DFT results

| Crystal | Symmetry | Case | Functional | Calculated band gap [eV] |
|---|---|---|---|---|
| ScHfIrPd | F-43m | - | HSE06 hybrid DFT | 0.00 |
| RbTlS | C2/m | - | HSE06 hybrid DFT | 2.07 |
| CSiGe2 | Pmn21 | - | HSE12s | 0.00 |
| Ca5Au4Ge | P4/mmm | (110)-oriented surface, film thickness 5.0 Å | HISS | 0.00 |
| Mg2Cd2S3Te | P3m1 | (11-20)-oriented surface, film thickness 10.5 Å | sX-LDA | 1.87 |
| CdHgV2O6 | P1 | - | DD-RSH-CAM | 1.79 |
| Ta2TiCr3P3 | Amm2 | - | HSE06 hybrid DFT | 0.00 |
| MoIr8 | I4/mmm | (100)-oriented surface, film thickness 8.1 Å | HSE06 hybrid DFT | 0.00 |